Simulation summary

1. α-quartz SiO2(0001) terminated by geminal silanols at 9.7 per nm², reaction O-H* + Si2Cl6 → O-Si(SiCl3)Cl2* + HCl (first ligand exchange; SiCl3 = trichlorosilyl), 1.44 nm² slab cell: RPBE//r2SCAN+rVV10 (remark: not checked against measurements) pre-reaction adsorption energy, negative when bound 0.47 eV, reaction energy ΔE, separated reactants → separated products 0.78 eV, ΔE_rxn from the separated reactants to the separated products, at the most favourable site found 0.57 eV, energy of the adsorbed products relative to the separated reactants, before desorption 0.81 eV, energy required to desorb the gaseous product -0.03 eV
2. chlorinated α-Al2O3(0001) (5.1 nm⁻² terminal Cl, 5.1 nm⁻² bridging OH), reaction O-H* + WF6 → O-WF5* + HF (first ligand exchange), periodic cell with a 1.37 nm² cross section: RPBE//r2SCAN+rVV10 (remark: not checked against measurements; includes a rearrangement of the surface) reactant E_ad (negative for exothermic adsorption) 0.85 eV
3. NH2/NH-terminated β-Si3N4(0001) (6.0 and 6.0 nm⁻², respectively), reaction Al-N-H* + TaCl5 → Al-N-TaCl4* + HCl (next cycle's ligand exchange; following N-H* + AlMe3 → N-AlMe2* + CH4 and then N-AlMe2* + NH3 → N-AlMe(NH2)* + CH4 and then N-AlMe(NH2)* + NH3 → N-Al(NH2)2* + CH4; the grafted Al is bonded to one N and two NH2 of the surface), periodic cell with a 1.50 nm² cross section: r2SCAN+rVV10 (remark: not checked against measurements; includes a rearrangement of the surface; other bonds change too) reactant E_ad (negative for exothermic adsorption) -2.55 eV
4. clean GaSb(110), reaction SiH4(g) → SiH3* + H* (dissociative adsorption; SiH3 goes to the Ga atom and H to the Sb atom) at two bonded surface atoms (bare Ga and bare Sb), 1.58 nm² cell: ωB97M-V//r2SCAN+rVV10 (remark: not checked against measurements) pre-reaction adsorption energy, negative when bound -0.37 eV, energy of reaction, from isolated reactants to product 0.18 eV, reaction energy for the lowest-energy site found, from separated reactants to product -0.55 eV
5. Ge(111) with one H bonded to every outermost Ge atom, etch step (*Ge)3GeBr + HF(g) → (*Ge)2GeBrF + *GeH (HF breaking the Ge-Ge back bond), lateral cell area of 1.25 nm²: rev-vdW-DF2//r2SCAN+rVV10 (remark: not checked against measurements) binding energy of the reactant on the surface before reaction (negative if bound) -0.26 eV, reaction energy referenced to the separated reactants 0.65 eV
6. clean monoclinic HfO2(-111), reaction SiCl4 → SiCl3* + Cl* (dissociative adsorption), 1.31 nm² slab cell: HSE06-D3(BJ)//r2SCAN+rVV10 (remark: not checked against measurements) pre-reaction adsorption energy, negative when bound -2.06 eV, energy of reaction, from isolated reactants to product -2.86 eV, reaction energy for the lowest-energy site found, from separated reactants to product -3.06 eV
7. H-terminated Si(100)-(2×1) (one H per dimer atom), etch step (*Si)2(*SiH)SiH + H(g) → (*Si)2SiH2 + *SiH (H• breaking the Si-Si dimer bond; doped with P; P in place of a subsurface Si, two bonds from the site), periodic slab with a lateral area of 1.18 nm²: HSE06-D3(BJ)//r2SCAN+rVV10 (remark: not checked against measurements; a state is metallic, and so sensitive to the k-mesh; its electronic state is in doubt; the radical is already chemically bound) initial-state adsorption energy E_ad (negative for binding) -1.33 eV
8. hydroxylated β-Ga2O3(010), with 5.8 terminal OH and 5.8 bridging OH per nm², reaction OH* + MeOH → OMe* + H2O (surface group's replacement), 1.37 nm² cell: HSE06-D3(BJ)//r2SCAN+rVV10 (remark: not checked against measurements) pre-reaction adsorption energy, negative when bound -0.88 eV, reaction energy ΔE, separated reactants → separated products -0.01 eV, energy of the adsorbed products relative to the separated reactants, before desorption -0.62 eV, energy required to desorb the gaseous product 0.61 eV
9. CaF2 (111) surface, ligand transfer F* + Sn(acac)2 → acac* + SnF(acac), which hands acac to a top Ca atom (originally bonded to 7 F), lateral cell area of 1.52 nm²: ωB97M-V//r2SCAN+rVV10 (remark: not checked against measurements) binding energy of the reactant on the surface before reaction (negative if bound) -1.09 eV, overall reaction energy, separated reactants to separated products 0.29 eV, ΔE from separated reactants to adsorbed products, prior to desorption -1.12 eV, E_des(product) 1.41 eV
10. InN(0001) with co-adsorbed H on surrounding sites, reaction SiH2Cl2(g) + NH2* → NH(SiH2Cl)* + HCl(g) (exchange with a surface group; the two bonds swap partners) at a surface In atom, three out of four top-layer atoms carry H, as does an In next to the site, 1.30 nm² simulation cell: ωB97M-V//r2SCAN+rVV10 (remark: not checked against measurements; the surface rearranged as it relaxed) pre-reaction adsorption energy, negative when bound -0.77 eV, reaction energy ΔE, separated reactants → separated products -0.12 eV, energy of the adsorbed products relative to the separated reactants, before desorption -0.17 eV, energy required to desorb the gaseous product 0.05 eV
11. clean (111)A surface of GaAs with 2×2 reconstruction, reaction Si2H6(g) → SiH3* + SiH3* (dissociative adsorption; SiH3 goes to the Ga atom and SiH3 to the As atom) at two bonded surface atoms (bare Ga and bare As), 1.66 nm² slab cell: ωB97M-V//r2SCAN+rVV10 (remark: not checked against measurements) pre-reaction adsorption energy, negative when bound -0.48 eV, energy of reaction, from isolated reactants to product -0.39 eV
12. clean GaP(110) slab, etch step HF(g) → F (on 1 Ga) + H (on 1 P) (HF splitting its H-F bond, starting over Ga and P), lateral cell area of 1.25 nm²: RPBE//r2SCAN+rVV10 (remark: not checked against measurements) binding energy of the reactant on the surface before reaction (negative if bound) -0.27 eV, reaction energy referenced to the separated reactants -0.59 eV, reaction energy ΔE for the same dissociation step (most stable product found relative to the isolated reactants, possibly bonded differently than in the equation) -0.79 eV
13. hydroxylated rutile SnO2(110) with 4.7 terminal OH and 4.7 μ-OH per nm², reaction O-SnBr3* + H2O → O-SnBr2(OH)* + HBr (co-reactant's ligand exchange; following O-H* + SnBr4 → O-SnBr3* + HBr; the grafted Sn is bonded to one O and one OH of the surface), 1.29 nm² slab cell: HSE06-D3(BJ)//r2SCAN+rVV10 (remark: not checked against measurements; sensitive to the slab's thickness) pre-reaction adsorption energy, negative when bound -0.67 eV, reaction energy ΔE, separated reactants → separated products 0.61 eV, energy of the adsorbed products relative to the separated reactants, before desorption 0.27 eV, energy required to desorb the gaseous product 0.34 eV
14. clean Ga-adatom GaN(000-1)-(2×2) surface, reaction B(C2H5)3(g) → B(C2H5)2* + C2H5* (dissociative adsorption; B(C2H5)2 goes to the N rest atom and C2H5 to the Ga adatom) at an adatom and the nearest rest atom (bare Ga and bare N), 1.05 nm² slab cell: rev-vdW-DF2//r2SCAN+rVV10 (remark: not checked against measurements) pre-reaction adsorption energy, negative when bound -0.93 eV, energy of reaction, from isolated reactants to product -2.83 eV
15. 5-coordinate surface site on α-AlF3(01-12), ligand transfer F* + SiCl(CH3)3 → Cl* + SiF(CH3)3, which hands Cl to a top Al atom (originally bonded to 5 F), lateral cell area of 1.92 nm²: RPBE//r2SCAN+rVV10 (remark: not checked against measurements) binding energy of the reactant on the surface before reaction (negative if bound) -0.04 eV, ΔE from separated reactants to adsorbed products, prior to desorption 0.23 eV
16. fluorinated bixbyite Y2O3(111), with 3.1 F per nm², ligand transfer F* + TiCl4 → Cl* + TiFCl3, which hands Cl to a top Y atom (originally bonded to 3 O and 3 F), 1.94 nm² cell: HSE06-D3(BJ)//r2SCAN+rVV10 (remark: not checked against measurements; the reagent may bind far more strongly at the surface's O) binding energy of the reactant on the surface before reaction (negative if bound) -2.89 eV